First-principles data

Calculations on the (110) surface plane of MoRu [Cmmm, orthorhombic] with the study of adsorption in the RPA (on RPBE's orbitals and structures) yield an energy of on-top CO relative to the most favourable alternative site in the random-phase approximation of -0.31 eV. With the study of adsorption in the RPA (on RPBE's orbitals and structures), we obtain for the (001) surface plane of Nb3Ni2 [I4/mmm, tetragonal] an energy of on-top CO relative to the most favourable alternative site in the random-phase approximation of -0.10 eV and a RPA energy of H at the top site relative to its most stable non-top site of 0.32 eV. With the study of adsorption in the RPA (on RPBE's orbitals and structures), we obtain for the (001) surface plane of LaIr2GaSi [P4/nmm, tetragonal] an energy of on-top CO relative to the most favourable alternative site in the random-phase approximation of 0.14 eV. With the study of adsorption in the RPA (on RPBE's orbitals and structures), we obtain for the (101) surface plane of DyRhH2 [P4/mmm, tetragonal] an energy of on-top CO relative to the most favourable alternative site in the random-phase approximation of 0.12 eV. Calculations on the (001) surface of Rh3AuZn4 [Pmmm] with the study of adsorption in the RPA (on RPBE's orbitals and structures) yield an energy of on-top CO relative to the most favourable alternative site in the random-phase approximation of -0.31 eV and a RPA energy of H at the top site relative to its most stable non-top site of 0.34 eV. Calculations on the (111) surface plane of TaRu3 [Pm-3m, cubic] with the study of adsorption in the RPA (on RPBE's orbitals and structures) yield an energy of on-top CO relative to the most favourable alternative site in the random-phase approximation of 0.11 eV. Calculations on the (111) surface plane of Zr2AlSi [Amm2, orthorhombic] (sites: 2) with the study of adsorption in the RPA (on RPBE's orbitals and structures) yield an energy of on-top CO relative to the most favourable alternative site in the random-phase approximation of 0.51 eV. With the study of adsorption in the RPA (on RPBE's orbitals and structures), we obtain for the (131) surface plane of NbIr5 [Cmmm, orthorhombic] an energy of on-top CO relative to the most favourable alternative site in the random-phase approximation of -0.44 eV. With the study of adsorption in the RPA (on RPBE's orbitals and structures), we obtain for the (0001) surface plane of V2GeC [P6_3/mmc, hexagonal] an energy of on-top CO relative to the most favourable alternative site in the random-phase approximation of 0.38 eV. Calculations on the (001) surface plane of YPd5Ga2 [I4/mmm, tetragonal] with the study of adsorption in the RPA (on RPBE's orbitals and structures) yield an energy of on-top CO relative to the most favourable alternative site in the random-phase approximation of 0.10 eV. Calculations on the (0001) surface plane of TaNb2C2 [R-3m, rhombohedral] (sites: 2) with the study of adsorption in the RPA (on RPBE's orbitals and structures) yield an energy of on-top CO relative to the most favourable alternative site in the random-phase approximation of 0.70 eV. Calculations on the (10-11) surface plane of PaSc3Ru3 [R3m, rhombohedral] with the study of adsorption in the RPA (on RPBE's orbitals and structures) yield an energy of on-top CO relative to the most favourable alternative site in the random-phase approximation of 0.05 eV. With the study of adsorption in the RPA (on RPBE's orbitals and structures), we obtain for the (010) surface of Ho2Pd2Pb [Cmmm] an energy of on-top CO relative to the most favourable alternative site in the random-phase approximation of 0.36 eV. With the study of adsorption in the RPA (on RPBE's orbitals and structures), we obtain for the (0001) surface plane of Ta2CAs [P6_3/mmc, hexagonal] an energy of on-top CO relative to the most favourable alternative site in the random-phase approximation of 0.19 eV. With the study of adsorption in the RPA (on RPBE's orbitals and structures), we obtain for the (111) surface plane of Zr2AlGe [Amm2, orthorhombic] (sites: 2) an energy of on-top CO relative to the most favourable alternative site in the random-phase approximation of 0.56 eV. Calculations on the (010) surface plane of LaRh2Ge [Cmcm, orthorhombic] with the study of adsorption in the RPA (on RPBE's orbitals and structures) yield an energy of on-top CO relative to the most favourable alternative site in the random-phase approximation of -0.39 eV. With the study of adsorption in the RPA (on RPBE's orbitals and structures), we obtain for the (101) surface plane of NiCd [P4/mmm, tetragonal] (sites: 2) an energy of on-top CO relative to the most favourable alternative site in the random-phase approximation of 0.02 eV. With the study of adsorption in the RPA (on RPBE's orbitals and structures), we obtain for the (0001) surface of Ta4AlC3 [P63/mmc] an energy of on-top CO relative to the most favourable alternative site in the random-phase approximation of 0.16 eV. Calculations on the (110) surface plane of TiTc2 [I4/mmm, tetragonal] (sites: 2) with the study of adsorption in the RPA (on RPBE's orbitals and structures) yield an energy of on-top CO relative to the most favourable alternative site in the random-phase approximation of 0.22 eV. With the study of adsorption in the RPA (on RPBE's orbitals and structures), we obtain for the (111) surface plane of Pt2NiGe [Fmmm, orthorhombic] an energy of on-top CO relative to the most favourable alternative site in the random-phase approximation of -0.14 eV. With the study of adsorption in the RPA (on RPBE's orbitals and structures), we obtain for the (101) surface plane of β1-NiZn [P4/mmm, tetragonal] an energy of on-top CO relative to the most favourable alternative site in the random-phase approximation of -0.05 eV and a RPA energy of H at the top site relative to its most stable non-top site of 0.32 eV. Calculations on the (0001) surface plane of Ti2V2C3 [R-3m, rhombohedral] (sites: 2) with the study of adsorption in the RPA (on RPBE's orbitals and structures) yield an energy of on-top CO relative to the most favourable alternative site in the random-phase approximation of 0.42 eV. Calculations on the (11-20) surface of CeMg2Rh3 [P-3m1] with the study of adsorption in the RPA (on RPBE's orbitals and structures) yield an energy of on-top CO relative to the most favourable alternative site in the random-phase approximation of -0.43 eV. Calculations on the (110) surface plane of CsCl-type RuAl with the study of adsorption in the RPA (on RPBE's orbitals and structures) yield an energy of on-top CO relative to the most favourable alternative site in the random-phase approximation of -0.46 eV.